VASP (PBEsol, Makov-Payne) run on four-coordinate O with Sn and La neighbors in Y2O3 (Δμ(O) = −2 eV) finished: depth of the first electron = 1.00 eV, relaxation energy of the first electron = 1.15 eV, correlation energy U = -0.503 eV
r²SCAN run on Ba2Pt2H (Pmmn), (001) surface finished: work function = 1.94 eV